Simulation summary

crystal & symmetry & method & result \\
\hline
BiScO3 & R3c & HSE06 with spin-orbit coupling & HSE06 single-axis weight of the spin polarisation at the bottom of the conduction band 84 %; conduction-band-edge spin splitting calculated with HSE06 181 meV; HSE06 band gap including spin-orbit coupling 4.03 eV; valence-band-edge spin splitting calculated with HSE06 19 meV; HSE06 k-linear spin-splitting coefficient at the CBM 0.92 eV Å; overall weight of one spin axis in the CB-edge spin texture with the HSE06 hybrid functional 84 % \\
CsSnTeF & P4mm & HSE06 with spin-orbit coupling & HSE06 single-axis weight of the spin polarisation at the bottom of the conduction band 100 %; conduction-band-edge spin splitting calculated with HSE06 8 meV; HSE06 band gap including spin-orbit coupling 0.47 eV; fraction of the valence-band-edge spin texture along a single axis (HSE06) 100 %; valence-band-edge spin splitting calculated with HSE06 6 meV; HSE06 linear spin-splitting constant α_VBM 1.00 eV Å \\